Relaxed structures from a DFT study of Fe on Ga's site in Ga7AlAs8 (F-43m)

They can include metastable forms and reference structures, such as a clean host or a free molecule. Learned potentials proposed many of the starting structures, and made any amorphous part.

A periodic cell (Al4As32FeGa27, charge -2, atomic moments summing to 2.7 μB), relaxed in r2SCAN with forces of up to 0.13 eV/Å left:
64
Lattice="0 11.3396 0 -11.3396 0 0 0 0 11.3396" pbc="T T T"
Al -5.677 0 0.004
Ga -0.046 0.018 0.022
Ga -2.814 2.785 0.017
Ga -8.525 2.874 0.02
Al -11.312 5.645 0.024
Ga -5.666 5.663 0.004
Ga -8.51 8.506 0.001
As -7.093 1.416 1.415
As -4.238 4.252 1.416
As -7.082 7.09 1.417
As -1.417 7.079 1.418
As -9.919 9.934 1.418
As -4.252 9.921 1.407
As -1.352 1.479 1.463
As -9.964 4.214 1.453
Ga -2.803 0.033 2.774
Fe -11.331 2.835 2.831
Ga -5.668 2.837 2.832
Ga -8.525 5.646 2.793
Ga -11.334 8.505 2.833
Ga -5.66 8.506 2.828
Ga -8.524 0.024 2.88
Ga -2.814 5.651 2.881
As -4.233 1.422 4.245
As -9.972 1.456 4.21
As -1.352 4.205 4.187
As -1.413 9.939 4.242
As -7.094 4.253 4.252
As -9.921 7.075 4.254
As -4.261 7.091 4.259
As -7.073 9.918 4.25
Al -11.304 0.02 5.647
Ga -8.524 2.785 5.641
Ga -2.804 2.895 5.633
Ga -0.046 5.646 5.65
Ga -5.659 0.012 5.658
Al -5.676 5.664 5.667
Ga -8.504 8.503 5.661
Ga -2.824 8.513 5.656
As -7.074 1.419 7.091
As -1.413 1.426 7.066
As -9.918 4.25 7.072
As -4.251 4.262 7.087
As -7.085 7.088 7.087
As -1.415 7.099 7.091
As -9.917 9.925 7.083
As -4.245 9.929 7.078
Ga -8.504 0.008 8.506
Ga -2.825 0.013 8.492
Ga -11.335 2.836 8.501
Ga -5.659 2.84 8.502
Ga -8.51 5.666 8.5
Ga -2.826 5.669 8.506
Ga -11.327 8.507 8.502
Ga -5.663 8.51 8.498
As -9.923 1.415 9.932
As -4.261 1.407 9.918
As -7.083 4.251 9.916
As -1.416 4.25 9.931
As -9.929 7.081 9.926
As -4.253 7.085 9.922
As -7.086 9.92 9.921
As -1.416 9.919 9.908
Ga -2.827 8.503 11.338

A periodic cell (Al4As32FeGa27, atomic moments summing to 1.1 μB), relaxed in r2SCAN with forces of up to 0.16 eV/Å left:
64
Lattice="0 11.3396 0 -11.3396 0 0 0 0 11.3396" pbc="T T T"
Ga -11.328 0.032 0.028
Al -5.673 0.001 0.006
Ga -2.801 2.844 0.02
Ga -8.508 2.866 0.002
Al -11.31 5.657 0.01
Ga -2.827 8.505 0
As -7.091 1.428 1.411
As -4.249 4.251 1.417
As -7.08 7.095 1.405
As -1.403 7.082 1.41
As -9.92 9.922 1.418
As -4.243 9.928 1.411
As -1.35 1.485 1.535
As -9.976 4.197 1.469
Ga -8.534 0.04 2.826
Ga -2.827 0.006 2.836
Fe -11.324 2.842 2.826
Ga -5.669 2.834 2.834
Ga -2.8 5.646 2.825
Ga -8.509 5.666 2.801
Ga -5.66 8.508 2.824
Ga -0.001 8.505 2.835
As -10.048 1.471 4.198
As -1.35 4.13 4.184
As -7.092 4.257 4.239
As -9.917 7.081 4.241
As -7.099 9.935 4.248
As -4.257 1.414 4.254
As -4.243 7.068 4.254
As -1.42 9.916 4.253
Ga -8.533 2.842 5.629
Ga -11.327 5.639 5.636
Ga -5.671 0.002 5.666
Ga -2.829 2.833 5.664
Al -5.674 5.663 5.666
Ga -8.502 8.505 5.664
Ga -2.834 8.501 5.663
Al -0.013 11.336 5.672
As -7.098 1.42 7.072
As -1.42 1.414 7.091
As -9.92 4.249 7.085
As -4.244 4.258 7.079
As -7.081 7.091 7.08
As -1.413 7.075 7.071
As -9.917 9.928 7.08
As -4.25 9.923 7.084
Ga -8.503 0.004 8.503
Ga -2.834 0.005 8.507
Ga -5.66 2.845 8.5
Ga -0.002 2.833 8.502
Ga -8.498 5.68 8.497
Ga -2.827 5.669 8.502
Ga -11.322 8.507 8.501
Ga -5.665 8.509 8.499
As -9.917 1.427 9.925
As -4.244 1.414 9.939
As -7.079 4.263 9.913
As -1.404 4.259 9.925
As -9.918 7.086 9.922
As -4.246 7.09 9.918
As -7.081 9.927 9.916
As -1.414 9.935 9.932
Ga -5.662 5.676 11.333
Ga -8.499 8.511 11.328

A periodic cell (Al4As32FeGa27, atomic moments summing to 2.8 μB), relaxed in r2SCAN with forces of up to 0.19 eV/Å left:
64
Lattice="0 11.3396 0 -11.3396 0 0 0 0 11.3396" pbc="T T T"
Ga -11.324 0.006 0.004
Ga -2.799 2.845 0.014
Ga -8.51 2.858 0.005
Al -11.318 5.655 0.021
Al -5.67 11.337 0
As -7.081 1.419 1.405
As -4.242 4.25 1.42
As -7.079 7.087 1.41
As -1.414 7.083 1.414
As -9.91 9.907 1.407
As -4.25 9.921 1.409
As -1.361 1.421 1.468
As -9.953 4.197 1.459
Ga -8.501 0.004 2.821
Ga -5.668 2.832 2.831
Ga -8.513 5.668 2.808
Ga -2.833 5.682 2.846
Ga -11.338 8.504 2.831
Ga -5.664 8.508 2.826
Ga -2.826 11.336 2.827
Fe -0.018 2.84 2.855
As -9.961 1.415 4.192
As -4.244 1.422 4.25
As -1.399 4.224 4.229
As -7.086 4.259 4.24
As -9.917 7.085 4.248
As -4.263 7.087 4.263
As -7.08 9.923 4.251
As -1.417 9.913 4.252
Ga -8.529 2.847 5.627
Ga -5.664 0.01 5.661
Al -0.003 0.003 5.659
Ga -2.833 2.862 5.668
Al -5.679 5.67 5.673
Ga -0.006 5.676 5.66
Ga -8.501 8.511 5.666
Ga -2.839 8.509 5.667
As -7.094 1.42 7.071
As -1.418 1.422 7.079
As -9.925 4.253 7.078
As -4.257 4.26 7.091
As -7.087 7.091 7.085
As -1.418 7.092 7.086
As -9.92 9.927 7.079
As -4.252 9.929 7.087
Ga -8.5 0.003 8.496
Ga -2.83 0.013 8.501
Ga -11.337 2.832 8.499
Ga -5.665 2.848 8.504
Ga -8.5 5.676 8.501
Ga -2.829 5.673 8.504
Ga -11.327 8.509 8.505
Ga -5.665 8.51 8.499
As -9.912 1.418 9.917
As -4.245 1.413 9.933
As -7.082 4.252 9.918
As -1.401 4.259 9.92
As -9.925 7.075 9.924
As -4.248 7.087 9.921
As -7.082 9.923 9.914
As -1.414 9.929 9.921
Ga -5.663 5.673 11.335
Ga -8.495 8.498 11.323
Ga -2.827 8.508 11.337

A periodic cell (Al4As32FeGa27, atomic moments summing to 4.3 μB), relaxed in r2SCAN:
64
Lattice="0 11.3396 0 -11.3396 0 0 0 0 11.3396" pbc="T T T"
Al -11.336 5.657 0.012
As -7.078 1.419 1.411
As -1.403 1.431 1.42
As -9.95 4.218 1.449
As -4.25 4.256 1.412
As -7.088 7.086 1.412
As -1.415 7.092 1.41
As -9.919 9.921 1.414
As -4.253 9.92 1.409
Ga -8.499 0.005 2.825
Ga -5.666 2.839 2.83
Fe -0.004 2.821 2.845
Ga -8.503 5.669 2.83
Ga -2.833 5.678 2.828
Ga -5.666 8.503 2.828
Ga 0.001 8.506 2.831
Ga -2.834 11.338 2.824
As -9.926 1.426 4.241
As -4.249 1.421 4.247
As -1.402 4.246 4.235
As -7.079 4.257 4.249
As -1.411 9.927 4.248
As -9.917 7.093 4.251
As -4.255 7.086 4.257
As -7.082 9.925 4.251
Ga -5.662 0.004 5.665
Ga -8.5 2.842 5.662
Ga -2.834 2.844 5.67
Ga -11.332 5.673 5.666
Al -5.671 5.671 5.672
Ga -8.496 8.508 5.67
Ga -2.831 8.511 5.661
Al -11.329 11.338 5.668
As -7.083 1.417 7.082
As -1.411 1.419 7.08
As -9.918 4.255 7.087
As -4.253 4.259 7.088
As -7.082 7.09 7.086
As -1.416 7.093 7.083
As -9.917 9.921 7.087
As -4.248 9.924 7.082
Ga -8.497 -0.001 8.5
Ga -2.832 0.007 8.496
Ga -5.665 2.838 8.504
Ga 0 2.837 8.499
Ga -8.501 5.679 8.503
Ga -2.831 5.674 8.5
Ga -11.327 8.502 8.506
Ga -5.665 8.509 8.499
As -9.918 1.419 9.914
As -4.254 1.41 9.923
As -7.088 4.256 9.92
As -1.413 4.258 9.917
As -9.927 7.076 9.932
As -4.252 7.087 9.918
As -7.083 9.921 9.918
As -1.417 9.926 9.915
Ga -11.331 0.003 11.334
Ga -8.502 2.837 11.338
Ga -2.833 2.84 11.329
Ga -5.669 5.673 11.334
Ga -8.502 8.504 11.329
Ga -2.833 8.507 11.331
Al -5.671 11.335 11.336

A periodic cell (Al8As64FeGa55, charge -2, atomic moments summing to 2.8 μB), relaxed in r2SCAN:
128
Lattice="-11.3396 0 11.3396 0 11.3396 11.3396 -11.3396 11.3396 0" pbc="T T T"
Ga -0.05 0.031 0.026
Ga -2.806 2.782 0.03
Ga -5.656 5.655 0.013
Ga -8.515 8.517 0.01
As -4.231 4.249 1.422
As -7.083 7.088 1.413
As -9.926 9.94 1.415
As -1.364 1.466 1.471
Ga -2.809 0.027 2.783
Ga -5.651 2.836 2.837
Ga -8.501 5.671 2.835
Ga -11.343 8.527 2.833
Ga -5.668 8.504 2.845
Ga -2.806 5.64 2.894
Ga -8.533 11.368 2.88
As -1.359 4.194 4.197
As -9.926 7.089 4.248
As -7.087 9.919 4.246
As -9.967 12.792 4.212
As -4.231 1.42 4.251
As -7.083 4.253 4.255
As -4.26 7.09 4.253
As -12.755 9.944 4.252
Ga -2.81 2.894 5.641
Ga -0.058 5.645 5.639
Al -11.303 11.373 5.643
Ga -8.536 14.129 5.637
Ga -5.657 0.013 5.655
Ga -8.5 2.835 5.674
Ga -11.341 5.676 5.675
Al -5.671 5.681 5.673
Ga -14.162 8.517 5.655
Ga -8.508 8.514 5.672
Ga -2.841 8.499 5.674
Ga -5.68 11.338 5.671
As -7.084 1.41 7.091
As -9.926 4.25 7.089
As -4.266 4.255 7.085
As -12.764 7.089 7.092
As -7.094 7.09 7.086
As -1.419 7.09 7.095
As -15.592 9.922 7.083
As -9.938 9.925 7.081
As -4.257 9.925 7.087
As -12.762 12.76 7.066
As -7.09 12.761 7.087
As -9.931 15.591 7.063
Ga -8.518 0.006 8.518
Ga -11.34 2.833 8.527
Ga -5.667 2.845 8.503
Ga -14.162 5.649 8.518
Ga -8.503 5.672 8.511
Ga -2.841 5.669 8.5
Ga -11.327 8.504 8.504
Ga -5.675 8.506 8.506
Ga -0.009 8.505 8.504
Ga -8.506 11.335 8.494
Ga -2.839 11.335 8.514
Ga -14.163 11.35 8.491
Ga -11.344 14.176 8.482
Ga -5.668 14.16 8.503
Ga -8.519 16.994 8.49
As -9.921 1.419 9.942
As -12.75 4.249 9.948
As -7.08 4.248 9.918
As -15.589 7.082 9.923
As -9.926 7.087 9.92
As -4.25 7.089 9.921
As -18.424 9.924 9.926
As -12.763 9.915 9.918
As -7.089 9.928 9.925
As -1.412 9.917 9.922
As -15.596 12.749 9.916
As -9.927 12.759 9.916
As -4.255 12.758 9.921
As -12.754 15.592 9.924
As -7.083 15.594 9.918
As -9.916 18.429 9.917
Ga -5.674 5.675 11.335
Ga -8.501 8.498 11.335
Ga -2.839 8.512 11.34
Ga -11.34 11.334 11.333
Al -5.668 11.343 11.336
Al -17.023 11.355 11.35
Ga -14.18 14.174 11.332
Ga -8.502 14.173 11.335
Al -11.342 17.02 11.333
Ga -8.533 2.889 11.369
Al -11.298 5.65 11.366
Ga -14.162 8.489 11.355
As -15.601 9.919 12.746
As -9.927 15.596 12.75
As -9.976 4.212 12.792
As -12.756 7.064 12.763
As -7.083 7.088 12.759
As -9.926 9.918 12.757
As -4.261 9.924 12.755
As -18.447 12.757 12.755
As -12.761 12.753 12.756
As -7.086 12.759 12.76
As -15.597 15.589 12.757
As -12.757 18.427 12.759
Ga -8.537 5.637 14.12
Ga -11.342 8.484 14.176
Ga -5.668 8.505 14.161
Ga -14.182 11.328 14.176
Ga -8.5 11.334 14.173
Fe -22.673 14.175 14.174
Ga -17.035 14.174 14.173
Ga -11.338 14.174 14.173
Ga -14.181 17.014 14.174
As -9.926 7.063 15.587
As -12.754 9.92 15.597
As -7.083 9.916 15.597
As -15.596 12.757 15.588
As -9.921 12.754 15.593
As -18.445 15.592 15.59
As -12.76 15.591 15.594
As -15.597 18.429 15.596
Ga -8.52 8.489 16.997
Al -11.343 11.34 17.014
Ga -14.183 14.172 17.018
Al -17.024 17.001 16.995
As -9.923 9.921 18.424
As -12.757 12.756 18.432
As -15.603 15.599 18.426
As -18.43 18.422 18.424
Ga -17.011 19.841 19.844

A periodic cell (Al8As64FeGa55, charge -1, atomic moments summing to 3.5 μB), relaxed in r2SCAN:
128
Lattice="-11.3396 0 11.3396 0 11.3396 11.3396 -11.3396 11.3396 0" pbc="T T T"
Ga -0.025 0.018 0.02
Ga -2.816 2.81 0.02
Ga -5.667 5.664 0.004
Ga -8.509 8.51 0
As -4.245 4.255 1.418
As -7.087 7.089 1.416
As -9.918 9.934 1.417
As -1.399 1.435 1.451
Ga -5.664 2.837 2.833
Ga -8.504 5.671 2.836
Ga -11.34 8.519 2.832
Ga -2.829 5.665 2.865
Ga -8.51 11.355 2.86
As -4.248 1.417 4.25
As -1.399 4.236 4.215
As -12.757 9.934 4.248
As -7.082 9.92 4.247
As -9.937 12.767 4.228
As -7.083 4.257 4.254
As -9.922 7.094 4.251
As -4.263 7.093 4.252
Ga -2.819 2.862 5.646
Ga -0.026 5.655 5.647
Al -11.32 11.356 5.649
Ga -8.518 14.153 5.644
Ga -5.667 0.006 5.664
Ga -8.504 2.839 5.668
Ga -11.334 5.671 5.669
Al -5.668 5.674 5.672
Ga -14.166 8.512 5.662
Ga -8.503 8.513 5.672
Ga -2.837 8.501 5.669
Ga -5.672 11.337 5.67
As -7.087 1.42 7.087
As -9.921 4.254 7.094
As -4.253 4.25 7.081
As -12.755 7.086 7.085
As -7.088 7.088 7.085
As -1.411 7.089 7.084
As -15.59 9.924 7.085
As -9.93 9.926 7.082
As -4.25 9.925 7.088
As -12.755 12.762 7.071
As -7.086 12.764 7.082
As -9.923 15.592 7.071
Ga -8.51 0.005 8.51
Ga -11.34 2.834 8.516
Ga -5.667 2.842 8.503
Ga -14.166 5.663 8.512
Ga -8.502 5.676 8.512
Ga -2.837 5.672 8.495
Ga -17.01 8.505 8.504
Ga -11.335 8.506 8.502
Ga -5.672 8.507 8.504
Ga -0.001 8.506 8.503
Ga -14.166 11.349 8.496
Ga -8.504 11.338 8.495
Ga -2.836 11.341 8.511
Ga -11.34 14.178 8.491
Ga -8.512 17.007 8.496
As -9.922 1.419 9.935
As -7.088 4.247 9.926
As -12.753 4.252 9.935
As -15.592 7.086 9.923
As -9.93 7.089 9.924
As -4.25 7.089 9.92
As -18.425 9.926 9.923
As -12.756 9.924 9.922
As -7.09 9.926 9.92
As -1.412 9.923 9.923
As -15.59 12.759 9.92
As -9.922 12.759 9.916
As -4.253 12.761 9.927
As -12.756 15.596 9.916
As -7.089 15.593 9.919
As -9.925 18.426 9.922
Ga -5.672 5.675 11.336
Ga -14.168 8.499 11.345
Ga -8.501 8.5 11.335
Ga -2.838 8.512 11.339
Al -17.008 11.344 11.339
Ga -11.334 11.339 11.338
Al -5.668 11.336 11.335
Ga -14.173 14.18 11.335
Ga -8.504 14.173 11.339
Al -11.343 17.012 11.336
Ga -8.52 2.859 11.364
Al -11.318 5.658 11.356
As -9.937 4.247 12.779
As -12.758 7.077 12.757
As -7.08 7.092 12.76
As -15.59 9.925 12.754
As -9.922 9.916 12.757
As -4.26 9.92 12.757
As -18.426 12.753 12.751
As -12.756 12.758 12.755
As -7.082 12.755 12.752
As -15.595 15.594 12.756
As -9.923 15.597 12.753
As -12.754 18.433 12.753
Ga -8.509 5.658 14.147
Ga -2.828 11.348 14.144
Ga -17.007 8.508 14.176
Ga -11.341 8.492 14.175
Ga -5.667 8.506 14.171
Ga -14.173 11.337 14.176
Ga -8.505 11.342 14.17
Fe -22.667 14.178 14.172
Ga -17.02 14.175 14.174
Ga -11.336 14.177 14.172
Ga -14.173 17.015 14.169
As -9.919 7.078 15.59
As -12.755 9.919 15.593
As -7.089 9.923 15.59
As -15.594 12.757 15.592
As -9.925 12.756 15.595
As -18.426 15.599 15.593
As -12.757 15.594 15.591
As -15.59 18.428 15.592
Ga -8.509 8.5 17.007
Al -11.343 11.338 17.01
Ga -14.174 14.172 17.012
Al -17.007 17.007 17.006
As -9.923 9.925 18.425
As -12.755 12.755 18.429
As -15.589 15.595 18.427
As -18.424 18.424 18.423
Ga -17.005 14.171 19.843

A periodic cell (Al8As64FeGa55, charge -2, atomic moments summing to 2.7 μB), relaxed in r2SCAN:
128
Lattice="-11.3396 0 11.3396 0 11.3396 11.3396 -11.3396 11.3396 0" pbc="T T T"
Ga -0.05 0.03 0.03
Ga -2.805 2.784 0.03
Ga -5.661 5.656 0.012
Ga -8.518 8.513 0.009
As -4.234 4.249 1.418
As -7.087 7.087 1.417
As -9.923 9.942 1.418
As -1.363 1.471 1.472
Ga -2.807 0.029 2.783
Ga -5.652 2.835 2.834
Ga -8.504 5.671 2.84
Ga -11.341 8.526 2.832
Ga -5.668 8.502 2.845
Ga -2.806 5.639 2.885
Ga -8.536 11.374 2.88
As -4.235 1.418 4.249
As -1.364 4.198 4.198
As -12.758 9.941 4.249
As -7.088 9.923 4.242
As -9.974 12.794 4.216
As -7.08 4.254 4.253
As -9.924 7.096 4.252
As -4.255 7.084 4.25
Ga -2.808 2.885 5.64
Ga -0.049 5.639 5.639
Al -11.306 11.365 5.643
Ga -8.535 14.128 5.635
Ga -5.66 0.011 5.657
Ga -8.503 2.84 5.67
Ga -11.334 5.671 5.671
Al -5.666 5.676 5.674
Ga -14.163 8.514 5.656
Ga -8.502 8.517 5.674
Ga -2.842 8.497 5.674
Ga -5.682 11.335 5.674
As -7.087 1.417 7.087
As -9.922 4.252 7.097
As -4.256 4.251 7.084
As -12.758 7.086 7.086
As -7.09 7.088 7.085
As -1.412 7.087 7.084
As -15.591 9.923 7.085
As -9.935 9.925 7.084
As -4.254 9.925 7.087
As -12.757 12.759 7.067
As -7.087 12.766 7.087
As -9.923 15.59 7.067
Ga -8.517 0.008 8.514
Ga -11.341 2.832 8.526
Ga -5.667 2.846 8.503
Ga -14.165 5.656 8.514
Ga -8.501 5.676 8.515
Ga -2.842 5.676 8.495
Ga -11.33 8.504 8.504
Ga -5.674 8.507 8.504
Ga -0.01 8.503 8.504
Ga -8.502 11.335 8.492
Ga -2.841 11.337 8.514
Ga -14.164 11.352 8.494
Ga -11.341 14.176 8.483
Ga -5.667 14.164 8.505
Ga -8.518 17 8.494
As -9.924 1.416 9.941
As -12.758 4.25 9.94
As -7.088 4.244 9.922
As -15.592 7.083 9.925
As -9.934 7.084 9.926
As -4.256 7.088 9.923
As -18.429 9.924 9.925
As -12.759 9.921 9.921
As -7.091 9.925 9.922
As -1.412 9.923 9.921
As -15.594 12.756 9.922
As -9.924 12.757 9.913
As -4.256 12.761 9.925
As -12.759 15.595 9.913
As -7.088 15.591 9.921
As -9.927 18.424 9.924
Ga -5.681 5.674 11.335
Ga -8.501 8.495 11.334
Ga -2.841 8.515 11.335
Al -17.018 11.347 11.347
Ga -11.335 11.336 11.336
Al -5.665 11.335 11.333
Ga -14.178 14.181 11.335
Ga -8.504 14.169 11.338
Al -11.348 17.01 11.336
Ga -8.536 2.881 11.372
Al -11.307 5.644 11.365
Ga -14.166 8.494 11.352
As -9.973 4.217 12.793
As -12.757 7.069 12.758
As -7.089 7.087 12.764
As -15.595 9.922 12.756
As -9.923 9.914 12.758
As -4.257 9.924 12.759
As -18.442 12.753 12.752
As -12.76 12.754 12.755
As -7.079 12.755 12.753
As -15.603 15.591 12.757
As -9.924 15.595 12.754
As -12.757 18.434 12.753
Ga -8.535 5.637 14.127
Ga -11.341 8.483 14.176
Ga -5.668 8.504 14.163
Ga -14.179 11.335 14.181
Ga -8.503 11.34 14.169
Fe -22.673 14.177 14.174
Ga -17.037 14.174 14.174
Ga -11.339 14.174 14.173
Ga -14.177 17.013 14.167
As -9.923 7.068 15.592
As -12.758 9.915 15.593
As -7.088 9.921 15.591
As -15.604 12.757 15.592
As -9.925 12.754 15.596
As -18.442 15.595 15.594
As -12.76 15.593 15.593
As -15.594 18.425 15.593
Ga -8.517 8.495 17
Al -11.347 11.336 17.012
Ga -14.179 14.167 17.013
Al -17.017 16.999 16.999
As -9.926 9.923 18.426
As -12.756 12.755 18.433
As -15.594 15.593 18.426
As -18.428 18.421 18.421
Ga -17.013 19.842 19.844

A periodic cell (Al8As64FeGa55, atomic moments summing to 4.3 μB), relaxed in r2SCAN:
128
Lattice="-11.3396 0 11.3396 0 11.3396 11.3396 -11.3396 11.3396 0" pbc="T T T"
Ga -11.338 11.342 0.003
As -1.406 1.432 1.427
As -4.256 4.253 1.421
As -7.086 7.086 1.418
As -9.921 9.915 1.415
Ga -2.831 0.001 2.834
Ga -5.671 2.833 2.839
Ga -8.504 5.668 2.836
Ga -2.833 5.67 2.839
Ga -11.342 8.504 2.837
Fe -11.338 14.166 2.837
As -1.399 4.237 4.233
As -9.928 12.771 4.242
As -4.249 1.417 4.256
As -7.085 4.255 4.255
As -9.922 7.086 4.253
As -4.256 7.087 4.255
As -12.757 9.923 4.256
As -7.09 9.924 4.253
Ga -5.669 -0.001 5.67
Ga -8.503 2.834 5.667
Ga -2.83 2.841 5.668
Ga -11.338 5.668 5.67
Al -5.67 5.67 5.671
Ga -0.003 5.667 5.667
Ga -8.505 8.504 5.671
Ga -2.834 8.504 5.668
Al -11.334 11.345 5.662
Ga -5.667 11.338 5.669
As -7.087 1.416 7.088
As -9.918 4.253 7.087
As -4.252 4.255 7.085
As -12.756 7.086 7.088
As -7.087 7.085 7.086
As -1.417 7.087 7.089
As -15.591 9.923 7.088
As -9.921 9.927 7.082
As -4.253 9.92 7.09
As -12.756 12.755 7.081
As -7.086 12.754 7.087
As -9.925 15.594 7.093
Ga -11.338 2.836 8.505
Ga -14.173 5.666 8.507
Ga -8.504 5.671 8.508
Ga -17.01 8.504 8.505
Ga -11.338 8.508 8.502
Ga -5.672 8.501 8.506
Ga -14.173 11.343 8.505
Ga -8.505 11.337 8.506
Ga -17.003 14.171 8.502
Ga -11.345 14.173 8.505
Ga -14.175 17.007 8.505
As -9.919 1.421 9.924
As -7.085 4.246 9.92
As -12.75 4.254 9.924
As -15.589 7.089 9.922
As -9.927 7.088 9.921
As -4.254 7.085 9.925
As -18.422 9.926 9.921
As -12.757 9.921 9.923
As -7.087 9.921 9.923
As -1.417 9.924 9.926
As -15.595 12.754 9.926
As -9.924 12.757 9.922
As -4.254 12.753 9.925
As -12.756 15.595 9.923
As -7.088 15.59 9.923
As -9.925 18.425 9.924
Ga -14.174 2.837 11.338
Ga -8.509 2.841 11.348
Ga -17.008 5.671 11.337
Al -11.33 5.663 11.346
Ga -5.673 5.667 11.34
Ga -14.171 8.502 11.346
Ga -8.504 8.501 11.338
Al -17.008 11.337 11.343
Ga -11.339 11.339 11.34
Al -5.672 11.337 11.339
Ga -14.172 14.174 11.336
Ga -8.505 14.172 11.342
Al -11.34 17.008 11.34
Ga -14.174 19.843 11.341
As -9.941 4.235 12.778
As -12.75 7.082 12.758
As -7.081 7.09 12.76
As -15.59 9.923 12.758
As -9.919 9.922 12.757
As -4.249 9.926 12.753
As -18.425 12.758 12.754
As -12.756 12.758 12.757
As -7.083 12.755 12.755
As -15.589 15.594 12.754
As -9.921 15.594 12.756
As -12.753 18.426 12.754
Ga -8.506 5.665 14.169
Ga -17.008 8.506 14.173
Ga -11.34 8.505 14.174
Ga -19.846 11.342 14.171
Ga -14.172 11.338 14.175
Ga -8.504 11.343 14.175
Ga -17.009 14.177 14.171
Ga -11.336 14.175 14.174
Ga -14.173 17.012 14.173
Ga -17.002 19.848 14.177
As -9.923 7.084 15.589
As -12.756 9.922 15.593
As -7.089 9.921 15.593
As -15.593 12.758 15.59
As -9.925 12.756 15.595
As -18.424 15.594 15.589
As -12.757 15.592 15.591
As -15.595 18.422 15.594
Ga -8.507 8.503 17.011
Al -11.341 11.338 17.009
Ga -19.843 14.178 17.01
Ga -14.173 14.172 17.01
Al -17.008 17.005 17.011
Ga -14.175 19.843 17.008
As -9.924 9.924 18.425
As -12.753 12.756 18.426
As -15.589 15.591 18.426
As -18.422 18.427 18.422
Ga -14.173 11.341 19.843
Ga -17.007 14.176 19.844
Ga -19.841 17.015 19.844
Ga -22.675 19.846 19.845
Ga -19.845 22.676 19.844
Ga -19.839 19.842 22.672

A periodic cell (Al4As32FeGa27, net moment 5 μB), relaxed in HSE06:
64
Lattice="0 11.3396 0 -11.3396 0 0 0 0 11.3396" pbc="T T T"
Ga -8.506 2.849 0
Al -11.33 5.658 0.008
Ga -2.828 8.505 -0.001
Al -5.672 11.338 0.003
As -7.086 1.423 1.41
As -1.412 1.425 1.412
As -9.943 4.232 1.437
As -4.249 4.253 1.414
As -7.084 7.089 1.413
As -1.407 7.086 1.412
As -9.917 9.924 1.413
As -4.252 9.921 1.411
Ga -8.5 0.005 2.829
Ga -2.833 0 2.821
Ga -5.667 2.835 2.831
Fe -0.004 2.822 2.846
Ga -8.505 5.668 2.82
Ga -2.834 5.679 2.829
Ga -11.337 8.508 2.831
Ga -5.663 8.502 2.828
As -4.244 1.42 4.247
As -7.085 4.257 4.245
As -1.411 4.256 4.243
As -9.918 7.086 4.244
As -7.081 9.921 4.249
As -1.411 9.931 4.246
As -9.924 1.414 4.255
As -4.256 7.084 4.26
Ga -5.663 0.004 5.662
Ga -8.499 2.839 5.663
Ga -2.832 2.846 5.666
Ga -11.333 5.673 5.666
Al -5.672 5.664 5.671
Ga -8.503 8.506 5.664
Ga -2.829 8.511 5.659
Al -11.332 11.335 5.673
As -7.08 1.418 7.085
As -1.411 1.423 7.077
As -9.918 4.254 7.083
As -4.25 4.256 7.086
As -7.085 7.089 7.081
As -1.417 7.091 7.084
As -9.918 9.92 7.087
As -4.247 9.926 7.082
Ga -8.503 0.003 8.501
Ga -2.828 0.009 8.497
Ga -11.336 2.835 8.501
Ga -5.664 2.841 8.505
Ga -8.503 5.676 8.504
Ga -2.829 5.67 8.503
Ga -11.329 8.502 8.505
Ga -5.667 8.508 8.5
As -9.917 1.421 9.923
As -4.257 1.409 9.922
As -7.085 4.256 9.92
As -1.409 4.255 9.92
As -9.928 7.08 9.927
As -4.248 7.09 9.92
As -7.084 9.926 9.919
As -1.417 9.922 9.916
Ga -11.334 0.001 11.335
Ga -2.834 2.839 11.328
Ga -5.667 5.672 11.336
Ga -8.503 8.503 11.331

A periodic cell (Al4As32FeGa27, charge -1, net moment 4 μB), relaxed in HSE06:
64
Lattice="0 11.3396 0 -11.3396 0 0 0 0 11.3396" pbc="T T T"
Al -5.674 0 0.004
Ga -0.016 0.007 0.003
Ga -8.511 2.866 0.008
Al -11.32 5.648 0.019
Ga -2.824 8.505 0.001
As -7.089 1.42 1.412
As -1.416 1.422 1.409
As -9.928 4.24 1.428
As -4.242 4.256 1.412
As -7.082 7.092 1.414
As -1.413 7.08 1.416
As -9.916 9.932 1.415
As -4.258 9.916 1.41
Ga -2.828 0.009 2.796
Ga -5.666 2.838 2.83
Fe -0.006 2.819 2.849
Ga -8.511 5.66 2.802
Ga -11.335 8.507 2.83
Ga -5.664 8.501 2.83
Ga -8.502 0.01 2.857
Ga -2.831 5.671 2.859
As -4.242 1.421 4.246
As -7.088 4.256 4.248
As -1.415 4.26 4.246
As -9.918 7.082 4.247
As -7.073 9.917 4.249
As -1.41 9.939 4.241
As -9.909 1.414 4.255
As -4.262 7.091 4.26
Al -11.314 0.01 5.658
Ga -5.658 0.006 5.662
Ga -8.502 2.812 5.658
Ga -2.828 2.871 5.657
Al -5.674 5.664 5.669
Ga -0.015 5.666 5.66
Ga -8.506 8.508 5.662
Ga -2.823 8.513 5.654
As -7.073 1.419 7.09
As -1.409 1.428 7.068
As -9.917 4.252 7.076
As -4.256 4.257 7.091
As -7.088 7.087 7.081
As -1.415 7.097 7.087
As -9.923 9.922 7.086
As -4.242 9.925 7.084
Ga -8.506 0.006 8.5
Ga -2.823 0.015 8.494
Ga -11.335 2.837 8.501
Ga -5.664 2.838 8.505
Ga -8.509 5.672 8.503
Ga -2.825 5.669 8.503
Ga -11.329 8.502 8.505
Ga -5.667 8.507 8.499
As -9.918 1.419 9.927
As -4.262 1.409 9.916
As -7.083 4.254 9.915
As -1.414 4.252 9.927
As -9.932 7.078 9.929
As -4.246 7.089 9.921
As -7.087 9.926 9.92
As -1.415 9.921 9.909
Ga -2.831 2.808 11.336
Ga -5.666 5.669 11.338
Ga -8.509 8.503 11.335
